oxygen vacancy near the a-HfO$_{2}$/a-Al$_{2}$O$_{3}$ interface (mixed Al/Hf coordination (2 Al, 1 Hf), 0.5 Å inside a-Al$_{2}$O$_{3}$ from interface 2) was studied in HSE06 (remark: one site in one model; shallow levels aren't counted; a nearby site is lower; a lower state of another sort isn't counted; a lower structure may be missing), where its stable defect charge at E$_{F}$ − E$_{V}$ = 0, with E$_{V}$ that of a-HfO$_{2}$ equals 2 e and its stable defect charge for the Fermi level at the bottom of the conduction band of amorphous HfO$_{2}$ equals -2 e.